Calculated properties

With r2SCAN+U+rVV10, we obtain for NaCu2HfCl8 (space group P-1) a net magnetic moment of 0.00 μB/atom.
Calculations on La<sub>8</sub>CoNiRu<sub>2</sub> (space group P2/m, monoclinic) with DFT-r2SCAN yield a net magnetic moment of 0.00 μB/atom.
Calculations on Na<sub>2</sub>NpTiO<sub>6</sub> (space group P4mm, tetragonal) with DFT-r2SCAN yield a net magnetic moment of 0.00 μB/atom.
With DFT-r2SCAN, we obtain for Y<sub>3</sub>Fe<sub>6</sub>CoNi<sub>2</sub> (space group R-3m, rhombohedral) a net magnetic moment of 1.31 μB/atom.
With DFT-r2SCAN, we obtain for NbCrGaC (space group P-3m1, trigonal) a net magnetic moment of 0.00 μB/atom.
Calculations on Zr<sub>2</sub>CoAu (space group Amm2, orthorhombic) with DFT-r2SCAN yield a net magnetic moment of 0.00 μB/atom.
With DFT-r2SCAN, we obtain for MnNi<sub>5</sub>Sb (space group P4/mmm, tetragonal) a net magnetic moment of 0.79 μB/atom.
With DFT-r2SCAN, we obtain for BaCuO2 (space group Cmcm) a net magnetic moment of 0.00 μB/atom.
With DFT-r2SCAN, we obtain for YMnC<sub>2</sub> (space group Amm2, orthorhombic) a net magnetic moment of 0.62 μB/atom.
With DFT-r2SCAN, we obtain for RhZr<sub>3</sub>S<sub>6</sub> (space group R-3, rhombohedral) a net magnetic moment of 0.00 μB/atom.
Calculations on VNi<sub>4</sub>Pt<sub>3</sub> (space group I4/mmm, tetragonal) with DFT-r2SCAN yield a net magnetic moment of 0.04 μB/atom.
With DFT-r2SCAN, we obtain for Pd<sub>3</sub>Cu (space group P6<sub>3</sub>/mmc, hexagonal) a net magnetic moment of 0.10 μB/atom.
With DFT-r2SCAN, we obtain for Co<sub>3</sub>PtAl<sub>4</sub> (space group P4/mmm, tetragonal) a net magnetic moment of 0.02 μB/atom.
Calculations on Sr<sub>2</sub>Ti<sub>2</sub>O<sub>5</sub> (space group Cc, monoclinic) with r2SCAN+U yield a net magnetic moment of 0.22 μB/atom.
With DFT-r2SCAN, we obtain for Ti<sub>5</sub>Fe<sub>4</sub>Cu (space group P4/mmm, tetragonal) a net magnetic moment of 0.04 μB/atom.
With DFT-r2SCAN, we obtain for Na<sub>3</sub>CeZr<sub>2</sub>S<sub>6</sub> (space group C2/m, monoclinic) a net magnetic moment of 0.00 μB/atom.